First-principles data

[r2SCAN] orthorhombic Cs4TlBi3 (Pmm2, No. 25): density = 5.40 g/cm³, energy above competing phases = 28 meV/atom, cohesive energy = 1.92 eV/atom, states at Fermi level = 0.22 per eV per atom